{"compound": "Ti₃Ta₃Si₄", "space_group": "No. 38", "method": "DFT-r2SCAN", "remark": "metallic, and in good metals electrons carry most of the heat", "electronic thermal conductivity from the Wiedemann–Franz law at 300 K [W/mK]": 31, "ratio of bulk to shear moduli (K/G)": 1.52, "longitudinal wave velocity [km s⁻¹]": 6.39, "transverse speed of sound [km s⁻¹]": 3.78, "average sound speed v_avg [km s⁻¹]": 4.19, "Debye temperature [K]": 502, "κ_L,min [W/mK]": 1.3}
{"compound": "Sc₂AsTe", "space_group": "No. 166", "method": "DFT-r2SCAN", "remark": "metallic, and in good metals electrons carry most of the heat", "electronic thermal conductivity from the Wiedemann–Franz law at 300 K [W/mK]": 30, "ratio of bulk to shear moduli (K/G)": 1.51, "longitudinal wave velocity [km s⁻¹]": 5.27, "transverse speed of sound [km s⁻¹]": 3.13, "average sound speed v_avg [km s⁻¹]": 3.46, "Debye temperature [K]": 363, "κ_L,min [W/mK]": 0.79}